Within r2SCAN+rVV10, an antiparallel MgCl2-on-SnS2 bilayer along the AbC AcB → AbC BaC sliding path (site order bottom to top, uppercase = anion, coherently strained layers) (remark: not checked against measurements) is found to have a ΔE_slide out of the AbC AcB stacking configuration of 11.30 meV per unit cell, a ΔEb/A for sliding out of AbC AcB stacking of 0.985 meV Å⁻², a ΔE_slide out of the AbC BaC stacking configuration of 11.10 meV per unit cell and a peak shear stress τ_max, sliding from the AbC AcB stacking of 235 MPa.